Simulation summary

Within r²SCAN+U+rVV10, NiW2O7 [Pa-3] is found to have a mass per unit volume of 5.36 g cm⁻³ and a decomposition energy (negative if stable) of 167 meV atom⁻¹.
Within r²SCAN+U+rVV10, MnCrF7 [Cccm] is found to have a mass per unit volume of 3.00 g cm⁻³ and a decomposition energy (negative if stable) of 127 meV atom⁻¹.
Within r²SCAN+U, TiW2O6 [Pnnm] is found to have a mass per unit volume of 8.39 g cm⁻³ and a decomposition energy (negative if stable) of 16 meV atom⁻¹.
Within r2SCAN, SnSi5 [I-4m2] is found to have a mass per unit volume of 3.36 g cm⁻³, a decomposition energy (negative if stable) of 56 meV atom⁻¹, a cohesive energy of 4.38 eV per atom and a density of states at the Fermi energy of 0.10 per eV per atom.
Fe4SiAs3 [P63/mmc] was studied in r2SCAN, where its mass per unit volume equals 6.84 g cm⁻³, its decomposition energy (negative if stable) equals 128 meV atom⁻¹, its cohesive energy equals 4.04 eV per atom and its density of states at the Fermi energy equals 0.41 per eV per atom.
NiFe2SiO6 [C2/m] was studied in r²SCAN+U, where its mass per unit volume equals 4.84 g cm⁻³ and its decomposition energy (negative if stable) equals 73 meV atom⁻¹.
MgAuInSe2 [P21/m] was studied in r²SCAN+rVV10, where its mass per unit volume equals 7.34 g cm⁻³, its decomposition energy (negative if stable) equals 44 meV atom⁻¹, its cohesive energy equals 3.55 eV per atom and its density of states at the Fermi energy equals 0.09 per eV per atom.
Ca4C3 [C2/m] was studied in r2SCAN, where its mass per unit volume equals 2.16 g cm⁻³, its decomposition energy (negative if stable) equals 78 meV atom⁻¹, its cohesive energy equals 4.58 eV per atom and its density of states at the Fermi energy equals 0.23 per eV per atom.
Y4Co19Ir [Cmmm] was studied in r2SCAN, where its mass per unit volume equals 8.23 g cm⁻³, its decomposition energy (negative if stable) equals 32 meV atom⁻¹, its cohesive energy equals 4.85 eV per atom and its density of states at the Fermi energy equals 0.74 per eV per atom.
Within r2SCAN, FeCuC [C2/m] is found to have a mass per unit volume of 6.66 g cm⁻³, a decomposition energy (negative if stable) of 57 meV atom⁻¹, a cohesive energy of 5.33 eV per atom and a density of states at the Fermi energy of 0.30 per eV per atom.
Sc2CrFe3 [P63/mmc] was studied in r2SCAN, where its mass per unit volume equals 5.69 g cm⁻³, its cohesive energy equals 4.29 eV per atom and its density of states at the Fermi energy equals 0.703 per eV per atom.
CuMgV2O6 [P21/c] was studied in r²SCAN+U, where its mass per unit volume equals 4.32 g cm⁻³ and its decomposition energy (negative if stable) equals 17 meV atom⁻¹.
Within r2SCAN, PdSi6 [Cm] is found to have a mass per unit volume of 3.45 g cm⁻³, a decomposition energy (negative if stable) of 64 meV atom⁻¹, a cohesive energy of 4.67 eV per atom and a density of states at the Fermi energy of 0.12 per eV per atom.
CoNi2P [I-4] was studied in r²SCAN+rVV10, where its mass per unit volume equals 8.12 g cm⁻³, its decomposition energy (negative if stable) equals 69 meV atom⁻¹, its cohesive energy equals 4.94 eV per atom and its density of states at the Fermi energy equals 0.55 per eV per atom.
Within r2SCAN, Fe2PdSn [P3m1] is found to have a mass per unit volume of 8.83 g cm⁻³, a decomposition energy (negative if stable) of 59 meV atom⁻¹, a cohesive energy of 4.37 eV per atom and a density of states at the Fermi energy of 0.47 per eV per atom.
LaYH4 [I41/amd] was studied in r2SCAN, where its mass per unit volume equals 4.79 g cm⁻³, its decomposition energy (negative if stable) equals 18 meV atom⁻¹, its cohesive energy equals 3.65 eV per atom and its density of states at the Fermi energy equals 0.27 per eV per atom.
Within r²SCAN+U, Mg7VO8 [R-3m] is found to have a mass per unit volume of 3.86 g cm⁻³ and a decomposition energy (negative if stable) of 0 meV atom⁻¹.
Ba3MoSe5 [P-62m] was studied in r2SCAN, where its mass per unit volume equals 5.91 g cm⁻³, its cohesive energy equals 4.41 eV per atom and its density of states at the Fermi energy equals 0.004 per eV per atom.
Within r²SCAN+rVV10, Hg3Cd2Te5 [P3m1] is found to have a mass per unit volume of 7.01 g cm⁻³, a decomposition energy (negative if stable) of 0 meV atom⁻¹, a cohesive energy of 2.04 eV per atom and a density of states at the Fermi energy of 0.00 per eV per atom.
Y4FeAs4O [P21/m] was studied in r²SCAN+rVV10, where its mass per unit volume equals 5.52 g cm⁻³, its decomposition energy (negative if stable) equals 57 meV atom⁻¹, its cohesive energy equals 5.57 eV per atom and its density of states at the Fermi energy equals 0.14 per eV per atom.
Ac2Zn3P4 [P21/m] (non-spin-polarized) was studied in r²SCAN+rVV10, where its mass per unit volume equals 6.36 g cm⁻³ and its cohesive energy equals 3.97 eV per atom.
Within r²SCAN+rVV10, Zn5Te3Se2 [C2] is found to have a mass per unit volume of 5.60 g cm⁻³, a decomposition energy (negative if stable) of 15 meV atom⁻¹ and a cohesive energy of 2.77 eV per atom.
SnNb2O5 [P1] was studied in r²SCAN+rVV10, where its mass per unit volume equals 5.42 g cm⁻³, its decomposition energy (negative if stable) equals 62 meV atom⁻¹, its cohesive energy equals 6.41 eV per atom and its density of states at the Fermi energy equals 0.08 per eV per atom.
Within r2SCAN, YNiZn4 [P-6m2] is found to have a mass per unit volume of 7.19 g cm⁻³, a decomposition energy (negative if stable) of 6 meV atom⁻¹, a cohesive energy of 2.82 eV per atom and a density of states at the Fermi energy of 0.51 per eV per atom.